Simulation summary

Crystal	Symmetry	Theory	Mean distance from the As site to its 12 nearest neighbours [Å]
AsGa	P2/m, no. 10	DFT (PBEsol)	2.986